First-principles data

Compound	Symmetry	System	Functional	Remark	Result
MoNb2Te6	C2/m	-	SCAN	doubtful: it includes the strain energy of another functional's geometry	formation energy -0.4 eV per atom
Li2BaPH	Cmcm	-	DFT (PBEsol)	-	reciprocal of the direction-averaged inverse hole effective mass 0.392 mₑ
Sr2ScNbO6	P4/mbm	-	TPSS	-	calculated energy gap 1.0 eV
ZnPt6Re	P4/mmm	-	SevenNet-0 (machine-learned potential)	without LO-TO splitting	top zone-centre optical mode 144 cm⁻¹
MgLa3Ru	Pm-3m	-	DFT (PBEsol)	-	DOS near E_F (about ±0.2 eV) 0.943 states/eV per atom
Nb4Ta5	I4/mmm	-1.5% uniaxial strain along [001]	r2SCAN meta-GGA	-	volume 18 Å³/atom
SnPtCd	F-43m	-	r2SCAN+rVV10	-	volume 21 Å³/atom
Al3InS4	P63mc	+3% biaxial strain in the (0001) plane	HSE06+D3	-	volume 24 Å³/atom
IrCo2	P-3m1	-	DFT-LDA	-	net spin moment 0.0 μB/atom
Pt6Rh2Mn	C2/m	-	HSE06 hybrid DFT	not the ground state	calculated energy gap 0.0 eV
Na3NO3Se	R3c	-	M06-2X	-	calculated lowest direct band-gap energy E_dir 6.465 eV
Au3V	Pm-3m	-	DFT (PBEsol)	-	net spin moment 0.9 μB/atom
LaAg2O4	I41/a	+1.5% biaxial strain in the (001) plane, other dimensions held	r2SCAN meta-GGA	-	calculated energy gap 0.0 eV
KGdO2	R-3m	-	r2SCAN meta-GGA	-	volume 17 Å³/atom
Sn5S2Se4Te4	P3m1	-	HSE06+D3(BJ)	-	DOS near E_F (about ±0.4 eV) 0.146 states/eV per atom
GeTeS4	P2/m	-	r2SCAN+rVV10	doubtful: the gap is so narrow that the bands may be crossed or inverted	calculated lowest direct band-gap energy E_dir 0.484 eV
alpha-CF4	C2/c	at 6 GPa	PBEsol+D3(BJ)	-	calculated lowest direct band-gap energy E_dir 11.03 eV
CuCaSr4	P4/mmm	-	HSEsol	doubtful	DOS near E_F (about ±0.2 eV) 0.906 states/eV per atom
GaAuS2	I-42d	-	PET-MAD-S 1.6+D3(BJ) (machine-learned potential)	-	lowest q = 0 optical phonon frequency ν_opt (minus sign if imaginary) -47.83 cm⁻¹
Y3Sc3AsSe5	Cm	-	DFT (PBEsol)	-	calculated energy gap 0.0 eV
GeIrF6	P-3	-	r2SCAN meta-GGA	-	net spin moment 0.0 μB/atom
Sr4Ti3O10	I4/mmm	at 3 GPa	PET-MAD-S 1.6 (machine-learned potential)	-	volume 12 Å³/atom
Co9MoTa2	R3m	-	EAM (force field)	without LO-TO splitting	top zone-centre optical mode 296 cm⁻¹
Hf3ZrS8	R-3m	+1.2% uniaxial strain along [1-100]	GLLB-SC	-	average electron effective mass 0.54 mₑ
SnNb2Ti	P42/mmc	-	PET-OMat-S (machine-learned potential)	without LO-TO splitting	top zone-centre optical mode 280 cm⁻¹
Pb4SnS3Se2	I4/mmm	-1% uniaxial strain along [110]	r2SCAN meta-GGA	-	strain energy 1.229 meV/atom; σ_uniaxial (tensile > 0) -1.405 GPa
Ir3Ca5S12	P-62m	+1.6% uniaxial strain along [1-100], other dimensions held	r2SCAN meta-GGA	-	avg. NN distance r_NN 2.496 Å; shortest Ca nearest-neighbour distance 2.767 Å; longest Ca bond length in the first coordination shell 2.957 Å
SbS	P-3m1	-	r2SCAN+D3(BJ)	-	lattice parameter along the a axis 3.953 Å; c lattice constant 22.71 Å; crystallographic density D_x 4.987 g/cm3; avg. NN distance r_NN 2.734 Å
FeMo3	Pm-3n	-	BEEF-vdW	-	lowest q = 0 optical phonon frequency ν_opt (minus sign if imaginary) 138.2 cm⁻¹
PNO2Br6	C2/m	-	DFT-LDA	-	volume 23 Å³/atom
BiLaCa2O6	C2/m	-	DFT (PBEsol)	-	formation energy -2.4 eV per atom
Co2W	Fd-3m	spins ferromagnetic	LDA (VWN)	-	DOS near E_F (about ±0.2 eV) 1.651 states/eV per atom; max. atomic spin moment m_s 0.000 μ_B